| Crystal | Space group | System | Method | Result |
|---|---|---|---|---|
| rhombohedral C2 Hf1 Ta1(10-10) | R-3m | 5.5 Å film | GGA-PBE | electron work function 4.2 eV |
| trigonal Al2 Ca1 Si2(11-20) | P-3m1 | 8.3 Å film | GGA-PBEsol | ionization potential 3.9 eV |